Calculated properties

Within HSE06, cubic antiperovskite Ba$_3$BiN is found to have a calculated band gap of 0.51 eV. Within r²SCAN, Ba$_2$Pd$_{12}$Bi$_7$ (P$\bar{3}$) is found to have a calculated band gap of 0.00 eV. Within r²SCAN, Sc$_2$Mg$_2$Cu$_2$AgZn (P$\bar{4}$m2) is found to have a calculated band gap of 0.00 eV. Within HSE06, Na$_2$InVCl$_6$ (P1) is found to have a calculated band gap of 1.83 eV. CuMn2Se4 (Fd-3m) was studied in HSE06, where its calculated band gap equals 0.00 eV. Ba$_5$I$_2$O$_{12}$ (Pnma) was studied in HSE06, where its calculated band gap equals 4.61 eV. Ba4BiTe2Br (I4/mmm) was studied in HSE06, where its calculated band gap equals 1.02 eV. Sr8Bi5As (I-4) was studied in r2SCAN+rVV10, where its calculated band gap equals 0.00 eV. MgNi$_5$Zn$_4$ (P4/mmm) was studied in r²SCAN, where its calculated band gap equals 0.00 eV. Rb$_2$NpF$_6$ (P$\bar{3}$1m) was studied in HSE06, where its calculated band gap equals 4.21 eV. Al$_4$Cr$_2$O$_9$ (P$\bar{3}$c1) was studied in HSE06, where its calculated band gap equals 5.39 eV. Within r²SCAN, NiCu$_6$Au (P4/mmm) is found to have a calculated band gap of 0.00 eV. K$_3$Fe$_2$Cl$_8$ (P$\bar{1}$) was studied in HSE06, where its calculated band gap equals 0.07 eV. Ho2ZnS4 (Pnma) was studied in HSE06 (remark: 4f levels left out), where its calculated band gap equals 3.33 eV. Within r²SCAN, La2Pd4Pt2Ge (I4/mmm) is found to have a calculated band gap of 0.00 eV. Cu2PtSi (Imm2) was studied in HSE06, where its calculated band gap equals 0.00 eV. Within r2SCAN+rVV10, K$_3$Ce$_2$InS$_6$ (C2/m) is found to have a calculated band gap of 0.39 eV. Within r²SCAN, Co$_4$IrS$_8$ (C2/m) is found to have a calculated band gap of 0.00 eV. Ti5TaO12 (C2/m) was studied in HSE06, where its calculated band gap equals 0.70 eV. Within HSE06, KTlCdSe$_2$ (C2/m) is found to have a calculated band gap of 1.95 eV. Within HSE06, C$_{16}$H$_{38}$I$_2$N$_4$O$_2$ (P$\bar{1}$) is found to have a calculated band gap of 4.81 eV. Ba$_3$CaOs$_2$O$_9$ (P$\bar{3}$m1) was studied in r²SCAN, where its calculated band gap equals 1.16 eV. ScTiP (Pnma) was studied in r²SCAN, where its calculated band gap equals 0.00 eV. Rb$_2$PaNpTe$_4$ (P2/m) was studied in HSE06, where its calculated band gap equals 0.00 eV. Within HSE06, Cs$_2$Ag$_3$Br$_5$ (C2/m) is found to have a calculated band gap of 3.16 eV. Sr$_2$CuO$_2$(CO$_3$) (I4/m) was studied in HSE06, where its calculated band gap equals 2.76 eV. Fe3Ni4Pd (Pmma) was studied in r²SCAN, where its calculated band gap equals 0.00 eV. C14H18N3OP (Cmc21) was studied in HSE06, where its calculated band gap equals 4.29 eV. hexagonal Sr2CuAgAs2 (P-6m2, No. 187) was studied in HSE06, where its calculated band gap equals 0.58 eV. Within HSE06, B2 FeSi is found to have a calculated band gap of 0.00 eV. Measurements on FeSi (ε, B20, P213) find a band gap of 0.06 eV. Within HSE06, Rb2CaZn3F12 (R-3m) is found to have a calculated band gap of 0.00 eV. Within r²SCAN, ScNiAl$_3$ (Pnma) is found to have a calculated band gap of 0.00 eV.